Task: estimate the r2SCAN result for monoclinic As7In24O56Ta [C2, monoclinic].
Answer: net magnetization 0.0 Bohr magnetons per atom